Computed values

## interstitial carbon at the asymmetric 35.4° Σ27 grain boundary (1 -4 1)/(-11 -4 5) in face-centred cubic iridium, site ranked 1 of 148 from the most stable by a learned potential, 1.06 solute atoms per nm²
r²SCAN results
minimum C-Ir distance: 1.94 Å
Bader charge of the C solute: -0.51 e
volume of the Voronoi polyhedron around the C solute: 12.5 Å³